{"compound": "inward migration of H at the RuAl(100) surface with Al termination", "system": "the most weakly bound atom of an adsorbed layer of 9.8 H atoms/nm² (7 per cell), with the others left on the surface, from its most stable site up to 2.15 Å deep to that 2.15 to 4.3 Å deep", "method": "RPBE on rescaled rev-vdW-DF2 geometries", "remark": "not checked against measurements; not the effective barrier, as the route passes a lower minimum that would trap the atom", "transition-state energy relative to the initial state, excluding zero-point energy [eV]": 0.19}
{"compound": "diffusion of subsurface N toward the Si-terminated tetragonal MoSi2(112) surface", "system": "the most weakly bound atom of an adsorbed layer of 4.8 N atoms/nm² (4 per cell), with the others left on the surface, from its most stable site 2.15 to 4.3 Å deep to that up to 2.15 Å deep", "method": "rev-vdW-DF2", "remark": "not checked against measurements; not the effective barrier, as the route passes a lower minimum that would trap the atom", "transition-state energy relative to the initial state, excluding zero-point energy [eV]": 0.56}
{"compound": "H diffusion into the stepped Ru(10-15) surface", "system": "1.0 H atoms/nm², from its most stable site up to 2.15 Å deep to that 2.15 to 4.3 Å deep", "method": "rev-vdW-DF2", "remark": "not checked against measurements; not the effective barrier, as the route passes a lower minimum that would trap the atom", "transition-state energy relative to the initial state, excluding zero-point energy [eV]": 0.53}
{"compound": "inward migration of N at the PtSi(011) surface with Si termination", "system": "axes b < a < c, 1.3 N atoms/nm², from its most stable site on the surface to that up to 2.37 Å deep", "method": "BEEF-vdW on rescaled rev-vdW-DF2 geometries", "remark": "not checked against measurements; metastable, as a structure with a displaced host atom lies lower; the saddle leads to a state with a displaced host atom; not the effective barrier, as the route passes a lower minimum that would trap the atom", "transition-state energy relative to the initial state, excluding zero-point energy [eV]": 1.09}